Crystal & Case & Functional & Distance from the Mn solute to the nearest Cu atom [Å] & Bader charge of the Mn solute [e] & Hirshfeld spin moment of the Mn solute [μ_B] & Voronoi volume of the Mn solute [Å3] \\
\hline
Mn at a Σ = 13 (431)[$\bar{1}$11] symmetric tilt GB in face-centred cubic Cu & energetically preferred site, 0.98 nm² of boundary area per solute atom & r²SCAN & 2.55 & 0.79 & 4.14 & 14.3 \\